{"formula": "rhombohedral P1 Sc2 Se1", "sg": "R-3m", "xc": "SOGGA", "N(E) within ~0.2 eV of EF [states/eV per atom]": 0.372, "mean magnitude of the group velocity on the Fermi surface [10⁵ m/s]": 5.860}
{"formula": "Ti2TaNb3", "sg": "P3m1", "xc": "r2SCAN+D3(BJ)+SOC", "N(E) within ~0.2 eV of EF [states/eV per atom]": 1.309}
{"formula": "orthorhombic Ag3 La2 Pt4 Zn1", "sg": "C222", "case": "biaxially strained by -2% in the (100) plane", "xc": "HSE06", "N(E) within ~0.2 eV of EF [states/eV per atom]": 0.292, "strain energy per atom [meV atom⁻¹]": 9.264, "half-trace of the in-plane stress tensor (compression negative) [GPa]": -3.568}
{"formula": "trigonal As5 P3", "sg": "P3m1", "case": "+2% uniaxial strain parallel to [11-20]", "xc": "HSE06+D3(BJ)", "N(E) within ~0.2 eV of EF [states/eV per atom]": 0.126, "strain energy per atom [meV atom⁻¹]": 3.633, "uniaxial stress σ (positive in tension) [GPa]": 2.705}
{"formula": "rhombohedral S3 V2", "sg": "R-3c", "case": "P = 4 GPa", "xc": "r2SCAN", "N(E) within ~0.2 eV of EF [states/eV per atom]": 0.531}
{"formula": "orthorhombic Hf1 Ni1 Ti1", "sg": "Fmmm", "case": "at the lattice parameters of TiTaNi", "xc": "optPBE-vdW", "N(E) within ~0.2 eV of EF [states/eV per atom]": 1.082}
{"formula": "Nb4Mo", "sg": "I4/m", "xc": "WC", "N(E) within ~0.2 eV of EF [states/eV per atom]": 1.163}
{"formula": "orthorhombic Au4 Bi1 In2 Sb1", "sg": "Fmmm", "xc": "HISS", "remark": "doubtful: it relaxed to a cell whose proportions differ from the given one's by over 8%", "N(E) within ~0.2 eV of EF [states/eV per atom]": 0.304}
{"formula": "orthorhombic Mo1 Nb2 Ta1", "sg": "Pmmm", "case": "at the lattice parameters of Nb2WMo", "xc": "HSE06", "N(E) within ~0.2 eV of EF [states/eV per atom]": 0.879, "mean magnitude of the group velocity on the Fermi surface [10⁵ m/s]": 6.986}
{"formula": "GaAs", "sg": "P63/mmc", "xc": "LDA", "N(E) within ~0.2 eV of EF [states/eV per atom]": 0.433, "mean magnitude of the group velocity on the Fermi surface [10⁵ m/s]": 8.183}
{"formula": "rhombohedral Cd3 S3 Se1 Sn1", "sg": "R3m", "xc": "AM05", "N(E) within ~0.2 eV of EF [states/eV per atom]": 0.101}
{"formula": "cubic F6 Hf1 Nb1", "sg": "Fm-3m", "xc": "PBEsol+SOC", "remark": "doubtful: a missing or small moment may come from starting with too little spin, or none", "N(E) within ~0.2 eV of EF [states/eV per atom]": 1.217}